Computed values

[WC] In2C (space group P6_3/mmc): average DOS within approximately ±0.2 eV of the Fermi level = 0.111 states/eV per atom
[SCAN+rVV10] β-Nb2N (space group P-31m): average DOS within approximately ±0.2 eV of the Fermi level = 0.373 states/eV per atom
[OFR2] PbGeTe4 (space group I422), -0.5% biaxial strain in the (001) plane: average DOS within approximately ±0.2 eV of the Fermi level = 0.178 states/eV per atom, strain energy per atom = 0.523 meV/atom, average of the two in-plane principal stresses (tension taken as positive) = -0.466 GPa
[MS2] La2Rh (space group R-3m), -1.6% isotropic strain within the (0001) plane: average DOS within approximately ±0.2 eV of the Fermi level = 1.052 states/eV per atom, average band velocity magnitude at E_F = 3.419 10⁵ m/s